Relaxed structures from a DFT study of interstitial H at the perfect screw dislocation in ZnTe (F-43m)

They can include metastable forms and reference structures, such as a clean host or a free molecule. Learned potentials proposed many of the starting structures, and made any amorphous part.

The defect in the dipole's cell (HTe288Zn288, charge +1), relaxed in r2SCAN:
577
Lattice="22.9788 -21.1906 2.1604 22.2197 21.1906 -2.162 0 0 17.2967" pbc="T T T"
Zn 32.446 11.056 -1.016
Te 14.89 10.079 -0.874
Zn 14.907 7.428 -0.754
Te 29.925 10.231 -0.792
Zn 17.392 10.951 -0.697
Te 17.389 13.6 -0.697
Zn 27.392 14.603 -0.664
Te 19.928 6.573 -0.563
Te 27.427 6.685 -0.584
Te 22.409 10.139 -0.602
Zn 24.898 11.052 -0.627
Te 24.898 13.7 -0.579
Zn 19.88 14.501 -0.578
Zn 22.411 7.491 -0.528
Zn 19.951 3.926 -0.373
Zn 27.419 4.049 -0.413
Te 19.863 17.152 -0.434
Zn 22.344 18.078 -0.387
Te 24.965 3.106 -0.312
Te 22.246 20.721 -0.099
Zn 25.063 0.472 0.036
Te 22.615 -0.47 0.057
Te 29.989 -0.418 0.127
Zn 17.654 0.373 0.06
Te 15.211 -0.558 0.155
Zn 22.71 -3.113 0.342
Te 6.108 3.155 0.341
Te 27.748 -3.942 0.454
Zn 38.774 3.871 0.486
Zn 15.235 -3.173 0.563
Zn 30.254 -3.086 0.562
Zn 8.559 4.099 0.642
Te 36.278 2.939 0.766
Te 8.594 6.722 0.767
Te 32.816 -7.503 0.865
Zn 12.747 -6.666 0.968
Te 12.744 -4.037 0.973
Zn 33.721 7.501 1.006
Te 11.115 10.141 1.028
Te 35.328 -4.059 1.143
Zn 11.127 7.489 1.132
Te 33.713 10.146 1.102
Zn 35.334 -6.7 1.152
Te 10.224 -7.487 1.254
Zn 13.632 10.967 1.256
Te 13.687 2.943 1.415
Zn 31.12 4.127 1.442
Te 16.161 6.53 1.448
Te 31.185 6.739 1.35
Zn 28.66 11.101 1.394
Zn 37.863 -3.403 1.487
Zn 7.665 -3.08 1.547
Te 18.653 10.085 1.482
Te 26.167 10.195 1.526
Te 28.668 13.746 1.468
Zn 16.127 14.465 1.457
Te 37.992 -0.726 1.63
Zn 16.172 3.866 1.639
Te 23.681 6.629 1.646
Zn 18.654 7.433 1.574
Zn 26.161 7.551 1.581
Zn 21.143 10.995 1.556
Te 21.141 13.645 1.584
Zn 23.63 14.557 1.597
Te 5.152 -3.936 1.664
Te 21.233 3.054 1.826
Te 28.687 3.16 1.762
Zn 23.7 3.986 1.828
Te 23.605 17.207 1.752
Te 7.424 -0.412 1.969
Zn 40.395 0.413 2.06
Zn 2.484 0.473 2.073
Te 18.911 -0.515 2.248
Te 26.315 -0.43 2.239
Zn 13.82 0.313 2.214
Zn 21.363 0.42 2.19
Zn 28.737 0.547 2.229
Zn 9.688 0.694 2.446
Te 21.612 -18.133 2.463
Zn 24.089 -17.201 2.45
Te 23.981 -3.986 2.53
Zn 18.97 -3.156 2.54
Zn 4.842 4.042 2.516
Te 24.062 -14.559 2.634
Zn 26.462 -3.076 2.573
Te 40.049 2.991 2.605
Zn 19.034 -13.752 2.708
Zn 26.548 -13.643 2.697
Zn 21.522 -10.193 2.724
Te 21.518 -7.545 2.697
Zn 24.006 -6.635 2.683
Te 16.496 -4.068 2.716
Te 16.536 -14.665 2.843
Te 19.029 -11.105 2.8
Te 26.55 -10.997 2.755
Te 29.053 -7.447 2.813
Zn 16.506 -6.705 2.827
Te 31.587 -3.911 2.795
Te 9.868 3.254 2.833
Zn 29.045 -10.097 2.888
Zn 14.011 -10.208 3.031
Zn 31.566 -6.579 2.98
Zn 34.977 3.923 3.049
Te 14.006 -7.569 3.094
Te 34.379 -0.458 3.073
H 37.339 -0.496 3.148
Te 34.983 6.574 3.116
Zn 11.504 -3.087 3.166
Te 36.604 -7.576 3.348
Zn 34.104 -3.066 3.272
Te 12.393 6.578 3.35
Zn 32.445 11.06 3.304
Te 11.645 -0.497 3.443
Zn 8.962 -6.573 3.461
Zn 12.442 3.925 3.465
Zn 29.91 7.597 3.539
Te 14.891 10.082 3.452
Te 29.926 10.23 3.531
Te 8.973 -3.917 3.635
Te 32.418 3.247 3.57
Zn 14.907 7.43 3.571
Zn 17.392 10.956 3.626
Te 17.39 13.605 3.628
Te 39.092 -4.074 3.731
Te 27.43 6.684 3.741
Te 22.41 10.139 3.722
Zn 24.899 11.052 3.697
Te 24.898 13.7 3.744
Zn 19.88 14.508 3.748
Zn 27.393 14.602 3.659
Zn 32.251 0.677 3.811
Te 19.929 6.574 3.761
Zn 22.412 7.492 3.796
Zn 41.58 -3.175 3.895
Zn 3.872 -3.072 3.866
Te 17.479 2.999 3.865
Zn 27.425 4.049 3.914
Te 19.856 17.157 3.891
Zn 22.337 18.078 3.937
Te 24.97 3.106 4.015
Zn 19.952 3.927 3.952
Te 41.516 -0.528 4.219
Te 3.733 -0.426 4.196
Zn 6.171 0.542 4.187
Te 22.243 20.721 4.227
Zn 43.978 0.422 4.257
Te 22.619 -0.47 4.384
Te 30.026 -0.419 4.432
Zn 17.654 0.373 4.385
Zn 25.069 0.472 4.367
Te 15.211 -0.557 4.48
Te 25.355 -18.084 4.585
Zn 20.325 -17.263 4.666
Te 20.236 -4.032 4.714
Zn 22.711 -3.113 4.668
Te 6.107 3.156 4.664
Te 20.299 -14.62 4.848
Zn 22.792 -13.7 4.808
Te 27.753 -3.942 4.776
Te 27.813 -14.51 4.86
Te 22.788 -11.054 4.882
Zn 25.279 -10.142 4.908
Te 25.279 -7.493 4.86
Zn 20.255 -6.677 4.856
Zn 27.772 -6.596 4.946
Zn 15.235 -3.172 4.886
Zn 30.259 -3.088 4.876
Zn 38.739 3.847 4.864
Zn 15.279 -13.757 5.044
Zn 17.769 -10.227 4.98
Te 17.767 -7.584 4.977
Zn 8.558 4.101 4.965
Zn 30.301 -13.608 5.064
Te 30.309 -10.968 5.075
Te 8.595 6.723 5.09
Te 15.268 -11.111 5.16
Te 32.825 -7.488 5.191
Zn 35.58 0.419 5.227
Te 36.171 3.035 5.191
Zn 32.828 -10.145 5.306
Zn 12.748 -6.665 5.29
Te 12.744 -4.036 5.296
Zn 33.721 7.513 5.331
Te 35.359 -4.038 5.446
Te 11.116 10.145 5.351
Te 33.712 10.157 5.423
Zn 35.347 -6.686 5.477
Zn 11.128 7.493 5.455
Te 10.224 -7.484 5.576
Zn 13.632 10.976 5.58
Te 13.687 2.944 5.739
Te 31.191 6.732 5.672
Zn 28.662 11.1 5.719
Zn 31.133 4.117 5.778
Te 16.162 6.53 5.772
Te 18.652 10.087 5.804
Te 26.169 10.194 5.85
Te 28.669 13.745 5.792
Zn 16.128 14.484 5.775
Zn 37.831 -3.152 5.892
Zn 7.665 -3.081 5.87
Zn 18.654 7.435 5.897
Zn 26.163 7.55 5.906
Zn 21.143 10.997 5.879
Te 21.141 13.647 5.908
Zn 23.63 14.558 5.921
Te 5.152 -3.937 5.987
Zn 16.172 3.867 5.963
Te 23.683 6.63 5.97
Te 21.235 3.054 6.149
Te 28.699 3.158 6.09
Te 23.603 17.208 6.075
Zn 23.702 3.987 6.153
Te 37.825 -0.53 6.305
Te 7.423 -0.413 6.292
Zn 40.273 0.419 6.399
Zn 2.481 0.473 6.396
Zn 13.819 0.313 6.538
Zn 21.364 0.42 6.515
Te 18.912 -0.514 6.572
Te 26.343 -0.426 6.56
Zn 28.775 0.547 6.55
Te 21.612 -18.137 6.783
Zn 24.09 -17.203 6.771
Zn 9.686 0.694 6.769
Zn 4.841 4.042 6.84
Te 23.987 -3.983 6.853
Zn 18.971 -3.154 6.864
Zn 26.47 -3.072 6.897
Te 40.08 3.018 6.938
Te 24.062 -14.561 6.957
Zn 19.022 -13.76 7.035
Zn 26.549 -13.643 7.02
Zn 21.519 -10.194 7.048
Te 21.52 -7.545 7.02
Zn 24.008 -6.633 7.007
Te 16.497 -4.066 7.039
Te 19.026 -11.109 7.124
Te 26.551 -10.997 7.078
Te 29.054 -7.446 7.138
Te 31.58 -3.912 7.123
Te 16.519 -14.677 7.17
Zn 29.046 -10.096 7.212
Zn 16.507 -6.702 7.15
Te 9.867 3.255 7.157
Zn 31.566 -6.581 7.308
Zn 14.011 -10.203 7.353
Te 14.007 -7.564 7.417
Zn 35.014 4.047 7.408
Zn 11.505 -3.087 7.49
Te 34.319 -0.484 7.483
Te 34.978 6.666 7.473
Zn 34.116 -3.149 7.567
Zn 32.445 11.062 7.631
Te 36.606 -7.566 7.674
Te 12.392 6.579 7.673
Zn 8.963 -6.573 7.785
Te 11.644 -0.496 7.767
Zn 12.441 3.926 7.788
Te 14.89 10.084 7.774
Te 32.45 3.317 7.928
Zn 14.907 7.432 7.894
Zn 29.915 7.591 7.865
Te 29.928 10.226 7.856
Zn 17.391 10.961 7.947
Te 17.389 13.609 7.946
Te 39.099 -4.063 8.044
Te 8.974 -3.917 7.958
Te 22.411 10.139 8.044
Zn 24.9 11.052 8.02
Zn 27.395 14.602 7.982
Te 19.93 6.572 8.082
Te 27.433 6.682 8.065
Zn 22.413 7.492 8.119
Te 24.9 13.7 8.067
Zn 19.878 14.513 8.071
Zn 41.577 -3.153 8.226
Zn 3.87 -3.071 8.189
Zn 32.252 0.779 8.241
Te 17.479 2.999 8.189
Zn 27.431 4.046 8.242
Te 19.857 17.162 8.214
Te 24.973 3.106 8.337
Zn 19.953 3.926 8.274
Zn 22.337 18.081 8.261
Te 41.51 -0.51 8.527
Te 3.732 -0.426 8.519
Zn 6.169 0.541 8.51
Te 22.241 20.724 8.548
Zn 36.572 0.353 8.641
Zn 43.969 0.426 8.578
Te 22.627 -0.467 8.704
Zn 17.654 0.374 8.708
Zn 25.08 0.472 8.684
Te 15.211 -0.557 8.803
Te 30.047 -0.407 8.768
Te 25.353 -18.084 8.908
Zn 20.346 -17.247 8.984
Te 20.239 -4.027 9.037
Zn 22.715 -3.109 8.99
Te 6.106 3.155 8.988
Zn 22.798 -13.692 9.131
Te 27.761 -3.932 9.1
Te 20.308 -14.606 9.17
Te 27.813 -14.511 9.183
Te 22.792 -11.047 9.205
Zn 25.283 -10.137 9.231
Te 25.283 -7.488 9.184
Zn 20.26 -6.671 9.179
Zn 15.235 -3.172 9.21
Zn 30.272 -3.086 9.22
Zn 38.768 3.899 9.171
Zn 17.777 -10.215 9.303
Te 17.772 -7.574 9.3
Zn 27.776 -6.589 9.271
Zn 8.557 4.099 9.289
Zn 15.289 -13.731 9.378
Zn 30.3 -13.609 9.388
Te 30.309 -10.969 9.399
Te 36.286 2.97 9.4
Te 8.594 6.722 9.414
Te 15.275 -11.089 9.484
Te 32.825 -7.49 9.516
Zn 32.828 -10.145 9.63
Zn 12.748 -6.664 9.615
Te 12.744 -4.035 9.62
Zn 33.709 7.544 9.687
Te 11.115 10.143 9.675
Zn 35.345 -6.671 9.799
Te 35.344 -4.03 9.788
Zn 11.127 7.491 9.779
Te 33.709 10.18 9.763
Te 10.224 -7.482 9.901
Zn 13.631 10.974 9.902
Te 31.185 6.742 10.012
Zn 28.662 11.1 10.043
Te 13.686 2.943 10.062
Zn 31.132 4.125 10.138
Te 16.161 6.53 10.095
Te 18.656 10.079 10.12
Te 28.669 13.745 10.116
Zn 16.128 14.473 10.099
Zn 37.842 -3.179 10.201
Zn 7.667 -3.081 10.193
Zn 18.655 7.429 10.218
Zn 26.163 7.55 10.229
Te 26.169 10.194 10.173
Zn 21.144 10.995 10.201
Te 21.144 13.646 10.227
Zn 23.632 14.558 10.243
Te 5.153 -3.937 10.309
Zn 16.171 3.866 10.286
Te 23.683 6.63 10.293
Te 28.698 3.16 10.42
Te 23.609 17.207 10.395
Te 21.235 3.055 10.473
Zn 23.703 3.986 10.475
Te 7.425 -0.413 10.614
Te 37.852 -0.569 10.7
Zn 40.286 0.385 10.731
Zn 2.479 0.474 10.719
Zn 21.366 0.421 10.834
Te 18.913 -0.513 10.894
Te 26.34 -0.425 10.883
Zn 13.819 0.313 10.862
Zn 28.773 0.546 10.88
Te 21.616 -18.132 11.107
Zn 24.091 -17.202 11.096
Zn 9.688 0.694 11.091
Te 23.987 -3.981 11.176
Zn 18.973 -3.153 11.187
Zn 26.469 -3.071 11.221
Te 40.086 3.006 11.247
Zn 4.842 4.041 11.164
Te 24.063 -14.559 11.28
Zn 26.549 -13.643 11.344
Te 21.523 -7.538 11.344
Zn 24.011 -6.629 11.331
Zn 19.043 -13.739 11.361
Te 19.035 -11.093 11.448
Te 26.549 -10.998 11.402
Zn 21.527 -10.185 11.373
Te 16.498 -4.063 11.363
Te 16.545 -14.64 11.496
Zn 29.044 -10.099 11.536
Te 29.049 -7.45 11.462
Zn 16.51 -6.699 11.475
Te 31.574 -3.922 11.454
Te 9.867 3.254 11.48
Zn 31.56 -6.585 11.632
Zn 14.014 -10.196 11.682
Te 14.008 -7.558 11.743
Te 34.249 -0.494 11.665
Zn 35.031 3.945 11.677
Zn 11.505 -3.087 11.815
Te 34.99 6.592 11.768
Zn 34.094 -3.088 11.921
Te 36.604 -7.569 11.994
Te 12.391 6.577 11.997
Zn 32.441 11.071 11.968
Zn 8.962 -6.572 12.111
Te 11.645 -0.496 12.091
Zn 12.44 3.924 12.112
Te 14.889 10.079 12.097
Zn 14.905 7.428 12.218
Zn 29.907 7.6 12.195
Te 29.924 10.234 12.184
Te 8.973 -3.916 12.283
Te 32.459 3.261 12.252
Zn 17.396 10.937 12.266
Zn 24.899 11.052 12.344
Te 17.402 13.581 12.255
Zn 27.393 14.602 12.306
Te 39.1 -4.075 12.37
Te 19.928 6.574 12.407
Te 27.428 6.684 12.391
Zn 22.412 7.492 12.442
Te 22.41 10.139 12.368
Te 24.898 13.701 12.391
Zn 19.885 14.505 12.393
Zn 41.576 -3.158 12.549
Zn 3.875 -3.071 12.512
Te 17.478 2.999 12.512
Te 19.87 17.154 12.531
Zn 32.272 0.701 12.626
Zn 19.951 3.927 12.597
Zn 27.426 4.048 12.568
Zn 22.348 18.077 12.582
Te 24.969 3.106 12.662
Te 3.737 -0.425 12.839
Zn 6.174 0.541 12.832
Te 41.526 -0.516 12.864
Zn 36.406 0.333 12.913
Zn 43.98 0.427 12.906
Te 22.262 20.721 12.866
Te 22.621 -0.468 13.027
Zn 17.654 0.374 13.031
Zn 25.072 0.472 13.004
Te 15.211 -0.556 13.127
Te 30.018 -0.414 13.105
Te 25.355 -18.084 13.233
Zn 20.343 -17.251 13.308
Zn 22.713 -3.11 13.313
Te 6.106 3.155 13.313
Te 20.237 -4.029 13.361
Te 27.749 -3.94 13.426
Te 20.313 -14.608 13.496
Te 27.813 -14.512 13.508
Zn 22.8 -13.693 13.456
Te 22.792 -11.048 13.53
Te 25.278 -7.491 13.509
Zn 20.258 -6.673 13.504
Zn 15.235 -3.171 13.535
Zn 30.255 -3.084 13.536
Zn 38.773 3.88 13.47
Zn 17.774 -10.219 13.629
Zn 25.283 -10.139 13.556
Te 17.77 -7.577 13.625
Zn 27.771 -6.594 13.594
Zn 8.557 4.098 13.613
Zn 15.285 -13.741 13.698
Zn 30.3 -13.611 13.712
Te 30.307 -10.972 13.723
Te 36.285 2.951 13.718
Te 8.593 6.721 13.739
Te 15.272 -11.097 13.809
Te 32.823 -7.496 13.84
Zn 12.748 -6.662 13.942
Te 12.745 -4.033 13.946
Zn 32.826 -10.149 13.954
Zn 33.723 7.503 13.984
Te 11.113 10.138 13.999
Zn 35.344 -6.682 14.122
Te 35.341 -4.044 14.109
Zn 11.126 7.487 14.104
Te 33.714 10.15 14.078
Te 10.223 -7.476 14.231
Zn 13.629 10.967 14.227
Te 31.188 6.735 14.327
Te 13.687 2.943 14.386
Zn 31.141 4.118 14.434
Te 16.161 6.529 14.42
Zn 28.658 11.104 14.369
Te 28.667 13.748 14.442
Zn 16.141 14.418 14.402
Zn 37.825 -3.181 14.513
Zn 7.666 -3.081 14.518
Zn 18.654 7.432 14.546
Te 18.652 10.083 14.453
Te 26.166 10.196 14.498
Zn 21.143 10.993 14.527
Te 5.152 -3.936 14.635
Zn 16.172 3.866 14.611
Te 23.679 6.63 14.617
Zn 26.159 7.552 14.553
Te 21.142 13.643 14.555
Zn 23.631 14.556 14.569
Te 28.699 3.161 14.741
Te 23.607 17.206 14.723
Te 21.232 3.054 14.797
Zn 23.698 3.986 14.799
Te 7.423 -0.412 14.94
Te 37.8 -0.56 14.968
Zn 40.251 0.381 15.032
Zn 2.496 0.475 15.041
Te 18.911 -0.514 15.219
Te 26.318 -0.429 15.208
Zn 13.82 0.313 15.187
Zn 21.363 0.42 15.159
Zn 28.743 0.548 15.198
Te 21.619 -18.132 15.432
Zn 24.093 -17.202 15.421
Zn 9.687 0.693 15.418
Te 23.982 -3.984 15.502
Zn 18.971 -3.155 15.511
Zn 26.463 -3.074 15.546
Zn 4.842 4.041 15.49
Te 24.064 -14.56 15.606
Te 40.08 3 15.566
Zn 19.038 -13.746 15.682
Zn 26.549 -13.645 15.669
Te 26.548 -11 15.727
Zn 21.525 -10.189 15.697
Te 21.52 -7.542 15.669
Zn 24.008 -6.633 15.656
Te 16.496 -4.066 15.688
Te 16.542 -14.654 15.815
Te 19.033 -11.099 15.773
Te 29.044 -7.455 15.786
Zn 16.507 -6.703 15.799
Te 31.563 -3.931 15.774
Te 9.867 3.254 15.805
Zn 29.042 -10.103 15.86
Zn 14.011 -10.203 16.005
Zn 31.554 -6.593 15.952
Te 34.183 -0.52 15.996
Zn 35.036 3.931 15.993
Te 14.006 -7.565 16.067
Zn 11.505 -3.087 16.14
Te 34.992 6.579 16.089
Zn 34.087 -3.125 16.235
Te 36.603 -7.578 16.32
Te 12.392 6.577 16.322
Zn 8.961 -6.569 16.439
Te 11.645 -0.496 16.416
Zn 12.441 3.924 16.437
Zn 29.908 7.597 16.51
Te 39.139 -4.134 16.632
Te 8.973 -3.914 16.61
Te 32.454 3.27 16.566
Zn 3.873 -3.072 16.838
Te 17.478 2.998 16.837
Zn 41.599 -3.169 16.868
Zn 32.216 0.723 16.916
Te 41.552 -0.516 17.147
Te 3.736 -0.426 17.169
Zn 36.309 0.401 17.158
Zn 44.008 0.432 17.215
Zn 6.173 0.541 17.159
Te 25.354 -18.083 17.56
Zn 20.341 -17.257 17.63
Te 20.234 -4.031 17.686
Te 20.308 -14.613 17.819
Te 27.812 -14.512 17.833
Zn 22.797 -13.696 17.78
Te 25.277 -7.493 17.833
Zn 20.256 -6.676 17.829
Te 22.79 -11.05 17.855
Zn 25.281 -10.141 17.88
Te 17.768 -7.581 17.95
Zn 27.77 -6.596 17.919
Zn 15.286 -13.751 18.016
Zn 30.299 -13.613 18.037
Te 30.305 -10.974 18.047
Zn 17.772 -10.224 17.952
Te 15.27 -11.106 18.132
Zn 32.824 -10.156 18.279
